Computed values

Al3BN2P2 in P-4m2 was studied in PET-OMAD-S+D3(BJ) (machine-learned potential), where its shear modulus (Hill average) equals 72.13 GPa, its Young's modulus (Hill average) equals 186.7 GPa, its elastic constant C11 equals 239.0 GPa, its elastic constant C12 equals 84.88 GPa, its elastic constant C13 equals 121.0 GPa and its elastic constant C33 equals 233.1 GPa. Within DFT (PBEsol), Mg4CoNiO6 in C2/m is found to have a shear modulus (Hill average) of 101.4 GPa, a Young's modulus (Hill average) of 255.1 GPa, a highest zone-centre vibration of the computed cell of 610.6 cm⁻¹, a largest spin moment on one atom of 2.535 μB, an energy of mixing from Mg2NiO3 and Mg2CoO3 in the P-3m1 structure of 10.60 meV/atom and a Poisson's ratio (Hill average) of 0.257. ZnNb₂ in I4/mcm, No. 140 was studied in PET-OMat-S (machine-learned potential), where its shear modulus (Hill average) equals 65.96 GPa, its Young's modulus (Hill average) equals 172.9 GPa, its elastic constant C11 equals 220.6 GPa, its elastic constant C12 equals 107.6 GPa, its elastic constant C13 equals 129.1 GPa and its elastic constant C33 equals 197.7 GPa. Nb₂Hf₂C₃N in Pmmm, No. 47 was studied in PET-OMAD-S (machine-learned potential), where its shear modulus (Hill average) equals 161.1 GPa, its Young's modulus (Hill average) equals 399.3 GPa, its Poisson's ratio (Hill average) equals 0.239, its longitudinal speed of sound in a polycrystal equals 6.619 km/s, its transverse speed of sound in a polycrystal equals 3.874 km/s and its elastic Debye temperature equals 567.2 K. ordered Sc₀.₂₅Ga₀.₂₅Al₀.₅N in P-42m, No. 111 was studied in MACE-MPA-0 (machine-learned potential), where its shear modulus (Hill average) equals 84.42 GPa, its Young's modulus (Hill average) equals 218.0 GPa, its elastic constant C11 equals 230.0 GPa, its elastic constant C12 equals 142.2 GPa, its elastic constant C13 equals 140.6 GPa and its elastic constant C33 equals 260.9 GPa. ZrBa₆Se₅S₃ in Fmm2, No. 42 was studied in PET-OMAD-S+D3(BJ) (machine-learned potential), where its shear modulus (Hill average) equals 23.11 GPa, its Young's modulus (Hill average) equals 58.91 GPa, its highest zone-centre vibration of the computed cell equals 255.4 cm⁻¹, its energy of mixing from Ba6ZrS8 and Ba6ZrSe8 in the Fm-3m structure equals 9.601 meV/atom, its Poisson's ratio (Hill average) equals 0.275 and its longitudinal speed of sound in a polycrystal equals 3.979 km/s. MoNaCl₆ in R-3, No. 148 was studied in PET-OMat-S (machine-learned potential), where its shear modulus (Hill average) equals 5.07 GPa, its Young's modulus (Hill average) equals 12.55 GPa, its elastic constant C11 equals 13.66 GPa, its elastic constant C12 equals 3.13 GPa, its elastic constant C13 equals 5.39 GPa and its elastic constant C33 equals 17.75 GPa. SrCaMg4P2As2 in Cm was studied in PET-MAD-S 1.6 (machine-learned potential), where its shear modulus (Hill average) equals 41.18 GPa, its Young's modulus (Hill average) equals 97.63 GPa, its highest zone-centre vibration of the computed cell equals 337.7 cm⁻¹, its energy of mixing from CaMg2PAs and SrMg2PAs in the P3m1 structure equals 5.721 meV/atom, its Poisson's ratio (Hill average) equals 0.185 and its longitudinal speed of sound in a polycrystal equals 5.853 km/s. Within PET-OMat-S (machine-learned potential), In₂BN₂P in Imm2, No. 44 is found to have a shear modulus (Hill average) of 62.23 GPa, a Young's modulus (Hill average) of 159.4 GPa, a Poisson's ratio (Hill average) of 0.281, a longitudinal speed of sound in a polycrystal of 5.986 km/s, a transverse speed of sound in a polycrystal of 3.303 km/s and an elastic Debye temperature of 449.1 K. Within DFT (PBEsol), Hg3Se2Te in Imm2 is found to have a shear modulus (Hill average) of 14.14 GPa, a Young's modulus (Hill average) of 38.61 GPa, a Poisson's ratio (Hill average) of 0.366, a longitudinal speed of sound in a polycrystal of 2.886 km/s, a transverse speed of sound in a polycrystal of 1.328 km/s and an elastic Debye temperature of 142.4 K. GaB₃P₄ in Cm, No. 8 was studied in DFT (PBEsol), where its shear modulus (Hill average) equals 110.7 GPa, its Young's modulus (Hill average) equals 261.6 GPa, its highest zone-centre vibration of the computed cell equals 740.8 cm⁻¹, its energy of mixing from BP and GaP in the P63mc structure equals 202.5 meV/atom, its Poisson's ratio (Hill average) equals 0.181 and its Vickers hardness (empirical estimate) equals 16.72 GPa. Within PET-OMAD-S (machine-learned potential), ScYAlN3 in P-3m1 is found to have a shear modulus (Hill average) of 124.9 GPa, a Young's modulus (Hill average) of 308.5 GPa, an elastic constant C11 of 385.1 GPa, an elastic constant C12 of 122.0 GPa, an elastic constant C13 of 78.90 GPa and an elastic constant C33 of 417.3 GPa. Ga₃Rh₂Pd in P4/mmm, No. 123 was studied in PET-OMat-S (machine-learned potential), where its shear modulus (Hill average) equals 47.66 GPa, its Young's modulus (Hill average) equals 129.9 GPa, its elastic constant C11 equals 228.9 GPa, its elastic constant C12 equals 108.1 GPa, its elastic constant C13 equals 139.3 GPa and its elastic constant C33 equals 185.9 GPa. ordered Cd₀.₂₅Zn₀.₇₅O in R3m, No. 160 was studied in DFT (PBEsol), where its shear modulus (Hill average) equals 30.22 GPa, its Young's modulus (Hill average) equals 84.15 GPa, its elastic constant C11 equals 178.4 GPa, its elastic constant C12 equals 101.8 GPa, its elastic constant C13 equals 97.39 GPa and its elastic constant C33 equals 228.3 GPa. AuInS2 in P42/m was studied in MACE-MPA-0 (machine-learned potential), where its shear modulus (Hill average) equals 5.22 GPa, its Young's modulus (Hill average) equals 13.03 GPa, its elastic constant C11 equals 13.55 GPa, its elastic constant C12 equals 0.27 GPa, its elastic constant C13 equals 4.09 GPa and its elastic constant C33 equals 49.81 GPa. Within PET-OMat-S (machine-learned potential), FeBiTe in P21/c is found to have a shear modulus (Hill average) of 52.66 GPa, a Young's modulus (Hill average) of 131.6 GPa, a Poisson's ratio (Hill average) of 0.250, a longitudinal speed of sound in a polycrystal of 3.990 km/s, a transverse speed of sound in a polycrystal of 2.305 km/s and an elastic Debye temperature of 272.2 K.